Calculated properties

According to HSE06, W_Ta in Pd3 Ta2 in I4/mmm (1 of 10 replaced) has a substitutional energy of 0.80 eV.
At the PET-OMat-S (machine-learned potential) level, Si_As (site 1 of 2) in As5 Ca8 Se1 in I-4 (1 of 10 replaced) shows a substitutional energy of 2.35 eV.
According to PBEsol, Ta_V in O7 Sr2 V2 in C2/m (1 of 6 replaced) has a substitutional energy of -0.81 eV.
According to rev-vdW-DF2, Cd_In (11-fold site) in In4 Ni2 Sc3 in P-6 (1 of 12 replaced) (remark: doubtful: it includes the strain energy of another functional's geometry) has a substitutional energy of 0.10 eV.